With HSE06, we obtain for a 2D sheet of VCrP2Se8 [#5] (1 layer) a maximum local spin moment of 3.208 μ_B.
With PBE+D3(BJ), we obtain for In_Mo (site 1 of 4) in ordered MoSSe0.75Te0.25 [#156] (1 in 12) a substitution energy E_sub of 3.56 eV.
Calculations on Hf substituting for Sc in YScInN3 [P3m1] (1 in 4) with r²SCAN yield a lattice parameter a of 3.326 Å, a lattice parameter c of 8.066 Å, a mean dopant-site bond length (CN = 6) of 2.255 Å and a volume change per atom of -0.249 %.
With LDA, we obtain for the (101) surface of tetragonal WSi2 [I4/mmm] (14.8 Å film) a vacuum work function of 5.23 eV. In the lab, WSi2 (I4/mmm) shows a work function of 4.7 eV (approximate mid-value of reported values).